Within r²SCAN+rVV10, SnPu2K2S6 (space group C2/m, No. 12) is found to have a minimum tin–sulfur bond distance d_min of 2.57 Å, a minimum plutonium–sulfur bond distance d_min of 2.78 Å and a minimum potassium–sulfur bond distance d_min of 3.18 Å.
Ca3As2F (space group C2/c, No. 15) was studied in r2SCAN, where its minimum calcium–fluorine bond distance d_min equals 2.24 Å, its closest As–As contact distance equals 2.57 Å and its minimum calcium–arsenic bond distance d_min equals 2.91 Å.
Within r²SCAN+rVV10, TlN2H6F (space group C2/c, No. 15) is found to have a minimum nitrogen–hydrogen bond distance d_min of 1.01 Å, a minimum hydrogen–fluorine bond distance d_min of 1.87 Å and a minimum thallium–nitrogen bond distance d_min of 2.59 Å.
Ti3RhSe6 (space group R-3, No. 148) was studied in r2SCAN, where its minimum rhodium–selenium bond distance d_min equals 2.54 Å and its minimum titanium–selenium bond distance d_min equals 2.56 Å.
Within r2SCAN, Ru5MoNb2B2 (space group P4/mbm, No. 127) is found to have a minimum ruthenium–boron bond distance d_min of 2.16 Å, a minimum molybdenum–ruthenium bond distance d_min of 2.62 Å and a minimum niobium–boron bond distance d_min of 2.69 Å.
Zn6ZrY2 (space group P6/mmm, No. 191) was studied in r2SCAN, where its closest Zn–Zn contact distance equals 2.49 Å, its minimum zirconium–zinc bond distance d_min equals 3.01 Å and its minimum yttrium–zinc bond distance d_min equals 3.06 Å.
Within r2SCAN, CsCl-type FeV is found to have a minimum vanadium–iron bond distance d_min of 2.54 Å.
Ga8In2Cu (space group P4/mmm, No. 123) was studied in r2SCAN, where its minimum copper–gallium bond distance d_min equals 2.48 Å, its closest Ga–Ga contact distance equals 2.75 Å and its minimum indium–gallium bond distance d_min equals 3.00 Å.
Pt6PdMg5 (space group Immm, No. 71) was studied in r2SCAN, where its minimum magnesium–platinum bond distance d_min equals 2.68 Å and its minimum magnesium–palladium bond distance d_min equals 2.77 Å.
Mg6Pd3Ag (space group P21/m) was studied in r2SCAN, where its minimum magnesium–palladium bond distance d_min equals 2.67 Å, its minimum magnesium–silver bond distance d_min equals 2.82 Å and its closest Mg–Mg contact distance equals 2.83 Å.
Within r²SCAN+U, TlAg2NiF8 (space group P2/m) is found to have a minimum nickel–fluorine bond distance d_min of 1.96 Å, a minimum thallium–fluorine bond distance d_min of 2.19 Å and a minimum silver–fluorine bond distance d_min of 2.22 Å.
BaCaN4 (space group C2) was studied in r2SCAN, where its closest N–N contact distance equals 1.24 Å, its minimum calcium–nitrogen bond distance d_min equals 2.35 Å and its minimum barium–nitrogen bond distance d_min equals 2.62 Å.
CuLaCa2Sr (space group P4/mmm, No. 123) was studied in r2SCAN, where its minimum lanthanum–copper bond distance d_min equals 2.79 Å, its minimum calcium–copper bond distance d_min equals 2.94 Å and its minimum strontium–calcium bond distance d_min equals 4.06 Å.
MnKFrCl4 (space group P2_1/m, No. 11) was studied in r²SCAN+U+rVV10, where its minimum manganese–chlorine bond distance d_min equals 2.33 Å, its minimum potassium–chlorine bond distance d_min equals 3.12 Å and its minimum francium–chlorine bond distance d_min equals 3.43 Å.
TaOsCsO6 (space group Imma, No. 74) was studied in r2SCAN, where its minimum osmium–oxygen bond distance d_min equals 1.90 Å, its minimum tantalum–oxygen bond distance d_min equals 1.96 Å and its minimum cesium–oxygen bond distance d_min equals 3.22 Å.
Mg2Cu3Ge2 (space group C2/m) was studied in r2SCAN, where its minimum copper–germanium bond distance d_min equals 2.49 Å and its minimum magnesium–copper bond distance d_min equals 2.77 Å.
HgNaF4 (space group C2/m, No. 12) was studied in r2SCAN, where its minimum mercury–fluorine bond distance d_min equals 2.07 Å and its minimum sodium–fluorine bond distance d_min equals 2.32 Å.
Within r²SCAN+rVV10, InNaK2Sb2 (space group Cmce, No. 64) is found to have a minimum indium–antimony bond distance d_min of 2.91 Å, a minimum sodium–antimony bond distance d_min of 3.07 Å and a minimum potassium–antimony bond distance d_min of 3.57 Å.
Within r2SCAN, Ni3Mg2P (space group P6_3/mmc, No. 194) is found to have a minimum nickel–phosphorus bond distance d_min of 2.30 Å and a minimum magnesium–nickel bond distance d_min of 2.66 Å.
Rb2AgF6 (space group I4/mmm) was studied in r2SCAN, where its minimum silver–fluorine bond distance d_min equals 1.92 Å and its minimum rubidium–fluorine bond distance d_min equals 2.96 Å.
Within r2SCAN, CuCa2SrBa (space group P4/mmm, No. 123) is found to have a minimum calcium–copper bond distance d_min of 2.95 Å, a minimum strontium–copper bond distance d_min of 3.06 Å and a minimum barium–strontium bond distance d_min of 4.18 Å.
Within r2SCAN, Zn7Ni5Sr (space group Imm2, No. 44) is found to have a minimum nickel–zinc bond distance d_min of 2.45 Å, a closest Ni–Ni contact distance of 2.48 Å and a minimum strontium–zinc bond distance d_min of 2.87 Å.
In3Ti2Zr4N3 (space group C2/c, No. 15) was studied in r2SCAN, where its minimum titanium–nitrogen bond distance d_min equals 2.13 Å, its minimum zirconium–nitrogen bond distance d_min equals 2.24 Å and its closest In–In contact distance equals 3.05 Å.
Within r2SCAN, RhMoV6 (space group Cmmm, No. 65) is found to have a minimum vanadium–molybdenum bond distance d_min of 2.56 Å, a closest V–V contact distance of 2.58 Å and a minimum vanadium–rhodium bond distance d_min of 2.61 Å.
Within r²SCAN+rVV10, Tl2AgBrCl2 (space group Cmcm) is found to have a minimum silver–chlorine bond distance d_min of 2.61 Å, a minimum silver–bromine bond distance d_min of 2.64 Å and a minimum thallium–chlorine bond distance d_min of 2.88 Å.
Within r2SCAN, V7Os (space group I4/mmm) is found to have a closest V–V contact distance of 2.55 Å and a minimum vanadium–osmium bond distance d_min of 2.58 Å.
Within r2SCAN, Ga2PtIr (space group P4/mmm, No. 123) is found to have a minimum iridium–gallium bond distance d_min of 2.68 Å and a minimum platinum–gallium bond distance d_min of 2.68 Å.
CuPt3Sr4 (space group Pmm2, No. 25) was studied in r2SCAN, where its minimum platinum–copper bond distance d_min equals 2.55 Å, its closest Pt–Pt contact distance equals 2.80 Å, its minimum strontium–copper bond distance d_min equals 3.11 Å and its minimum strontium–platinum bond distance d_min equals 3.11 Å.
Ca2LaScSe4 (space group P2/m) was studied in r²SCAN+rVV10, where its minimum scandium–selenium bond distance d_min equals 2.84 Å, its minimum calcium–selenium bond distance d_min equals 2.86 Å and its minimum lanthanum–selenium bond distance d_min equals 2.97 Å.
Within r2SCAN, LaCeSbO2 (space group I4mm) is found to have a minimum cerium–oxygen bond distance d_min of 2.32 Å, a minimum lanthanum–oxygen bond distance d_min of 2.39 Å and a minimum cerium–antimony bond distance d_min of 3.53 Å.
La5Rh2In2 (space group Cmce) was studied in r2SCAN, where its minimum lanthanum–rhodium bond distance d_min equals 2.76 Å and its minimum lanthanum–indium bond distance d_min equals 3.36 Å.
Bi2OSe2 (space group Ibam, No. 72) was studied in r2SCAN, where its minimum bismuth–oxygen bond distance d_min equals 2.36 Å and its minimum bismuth–selenium bond distance d_min equals 2.76 Å.